{"formula": "orthorhombic Ba2BiTaO6", "sg": "Pmm2, #25", "case": "[010] axis strained uniaxially by -2%", "xc": "DFT (PBEsol)", "remark": "doubtful", "mh* (harmonic average over directions) [m₀]": 1.086}
{"formula": "rhombohedral Pb3CdSe2Te2", "sg": "R-3m, #166", "case": "(11-20) in-plane biaxial strain of -1.5%", "xc": "r2SCAN meta-GGA", "mh* (harmonic average over directions) [m₀]": 0.338, "strain energy [meV atom⁻¹]": 2.983, "half-trace of the in-plane stress tensor (compression negative) [GPa]": -1.046}
{"formula": "trigonal KScSe2", "sg": "P3m1, #156", "xc": "HSE06 hybrid DFT", "remark": "doubtful", "mh* (harmonic average over directions) [m₀]": 0.448}
{"formula": "CoAsO4", "sg": "Pnc2", "xc": "mBEEF", "mh* (harmonic average over directions) [m₀]": 2.526}
{"formula": "tetragonal KBaAgHfS4", "sg": "P-42c, #112", "xc": "DFT (PBEsol)", "mh* (harmonic average over directions) [m₀]": 1.532, "50th-percentile optical transition energy [eV]": 5.218}
{"formula": "tetragonal La5AgS8", "sg": "I-4, #82", "xc": "r2SCAN meta-GGA", "mh* (harmonic average over directions) [m₀]": 1.159}
{"formula": "monoclinic Rb2Ga2As2O", "sg": "C2/m, #12", "xc": "DFT (PBEsol)", "remark": "doubtful", "mh* (harmonic average over directions) [m₀]": 0.342}
{"formula": "orthorhombic HgS", "sg": "Pnma, #62", "xc": "r2SCAN+D3(BJ)", "mh* (harmonic average over directions) [m₀]": 0.764}
{"formula": "Na2ZnSiS4", "sg": "Pc", "xc": "r2SCAN meta-GGA", "mh* (harmonic average over directions) [m₀]": 1.517}
{"formula": "monoclinic CdZn4Se3Te2", "sg": "Cm, #8", "case": "(001) in-plane biaxial strain of +1.6%", "xc": "r2SCAN meta-GGA", "remark": "doubtful", "mh* (harmonic average over directions) [m₀]": 0.278}
{"formula": "Cs2ScCl5", "sg": "P4/mmm", "xc": "HSE12s", "remark": "doubtful", "mh* (harmonic average over directions) [m₀]": 1.937}
{"formula": "cubic NaSr4Ta3O12", "sg": "Im-3m, #229", "xc": "HSE06 hybrid DFT", "remark": "doubtful", "mh* (harmonic average over directions) [m₀]": 2.560}